Computed values

DFT-HSE06 gives Cr at an interstitial site neighboring Ge at a substitutional site in c-Si (charge +1, spin 5/2, about C2v symmetry, nucleus: Ge with 4 Si at 2.39 to 2.47 Å and 1 Cr at 2.78 Å, part of the defect, 2.78 Å from the atom with the most spin) a net spin within the atom's Voronoi cell of 0.046 electrons, a p-projected spin magnetization within the atom's PAW sphere of 0.010 electrons and an atomic d spin population ρ_d (PAW sphere) of 0.004 electrons.
r2SCAN on HSE06 geometries predicts that O at an interstitial site neighboring N at an interstitial site in 4H-SiC (4H polytype, charge +2, spin 1/2, about Cs symmetry, nucleus: Si with 4 C at 1.85 to 1.90 Å, 2.77 Å from the atom with the most spin, mean of 2 alike) has a net spin within the atom's Voronoi cell of 0.036 electrons.
PBEsol on HSE06 geometries predicts that Si-site Mg in alpha-quartz SiO2 (P3221, no. 154) (charge -1, spin 1/2, about C1 symmetry, nucleus: Si with 4 O at 1.60 to 1.65 Å, 1.65 Å from the atom with the most spin) (remark: HSE06, which gave the structure, may spread the hole too far) has a net spin within the atom's Voronoi cell of -0.001 electrons.
DFT-HSE06 predicts that B on Hf's site in monoclinic HfO2 (P21/c) (charge +1, spin 1, about C1 symmetry, nucleus: Hf with 7 O at 2.03 to 2.20 Å, 4.39 Å from the atom with the most spin) (remark: a lower, rearranged state exists) has a net spin within the atom's Voronoi cell of -0.014 electrons, a N_s↑ − N_s↓ in the atom's PAW sphere of -0.001 electrons, a p-projected spin magnetization within the atom's PAW sphere of -0.001 electrons and an atomic d spin population ρ_d (PAW sphere) of -0.013 electrons.
DFT-HSE06 predicts that Hf-site Ti in ordered Hf0.5Zr0.5O2 (Pc, no. 7) (polar orthorhombic phase, Hf and Zr in alternate (001) planes, charge +2, spin 1, about C1 symmetry, nucleus: Hf with 7 O at 2.11 to 2.22 Å, 3.28 Å from the atom with the most spin) (remark: a lower, rearranged state exists) has a net spin within the atom's Voronoi cell of -0.008 electrons, a p-projected spin magnetization within the atom's PAW sphere of -0.001 electrons and an atomic d spin population ρ_d (PAW sphere) of -0.008 electrons.
r2SCAN on HSE06 geometries gives a vacant Zn site neighboring Zn-site Mg in wurtzite ZnO (P63mc, no. 186) (charge -1, spin 1/2, about Cs symmetry, nucleus: Zn with 4 O at 1.96 to 1.99 Å, 4.81 Å from the atom with the most spin, mean of 2 alike) a net spin within the atom's Voronoi cell of 0.003 electrons.
DFT-HSE06 gives Cu at an interstitial site in zinc-blende Si0.5Ge0.5 (F-43m, no. 216) (an ordered alloy, charge 0, spin 1/2, about Td symmetry, nucleus: Ge with 4 Si at 2.40 to 2.43 Å and 1 Cu at 2.80 Å, 2.8 Å from the atom with the most spin, mean of 6 alike) (remark: probably depends on the cell's size) a net spin within the atom's Voronoi cell of 0.009 electrons, a N_s↑ − N_s↓ in the atom's PAW sphere of 0.003 electrons, a p-projected spin magnetization within the atom's PAW sphere of -0.002 electrons and an atomic d spin population ρ_d (PAW sphere) of 0.003 electrons.
PBEsol on HSE06 geometries gives Pt at an interstitial site in β-Si3N4 (charge +1, spin 1/2, about Ci symmetry, nucleus: Si with 4 N at 1.71 to 1.77 Å, 2.82 Å from the atom with the most spin, mean of 2 alike) a net spin within the atom's Voronoi cell of -0.001 electrons.